HSE06 run on SrAuBi2, (100)-oriented slab, slab thickness of about 7 Å, indexed in the ordered cell, Sr atoms nearest the surface replaced with Eu (remark: doubtful) finished: DOS near E_F (about ±0.2 eV) = 0.476 states/eV per atom
PBEsol run on MgRh2In(110) (Fm-3m, No. 225), 4.4 Å thick film (remark: doubtful) finished: DOS near E_F (about ±0.2 eV) = 1.349 states/eV per atom
HISS run on In3PAs2(10-10) (P-3m1, No. 164), 6.8 Å thick film (remark: doubtful) finished: DOS near E_F (about ±0.2 eV) = 0.247 states/eV per atom
GAM run on V8Pt (I4/mmm), (101) surface, 8.6 Å film finished: DOS near E_F (about ±0.2 eV) = 1.223 states/eV per atom